According to HSE06 ΔSCF on r2SCAN+rVV10 geometries, a surface Ti atom (bonded to 5 O, and to O of the adsorbate; 0.6 Å below the adsorbate-free surface's top heavy atom) beside intact adsorbed AlMe2(OiPr) on pristine anatase TiO$_2$(101) (surface coverage 0.86 nm⁻²) (remark: its lab check passed, but had no case like this; less sure, as electrons probably drifted into a level that the hole pulls down; less sure for a transition metal in a compound) has a Ti 2p3/2 core-level shift with respect to the substrate line of -0.01 eV.
At the PBEsol ΔSCF on r2SCAN+rVV10 geometries level, a surface Ti atom (bonded to H and 5 N; 0.1 Å above the adsorbate-free surface's top heavy atom) beside the adsorbed product of the step SiH4 → SiH3* + H* on bare TiN(100) (coverage 0.86 per nm²) (remark: its lab check passed, but had no case like this; the program warned about the relaxation's electronic state; the product may have lower forms) shows a Ti 2p3/2 core-level shift with respect to the substrate line of 0.12 eV.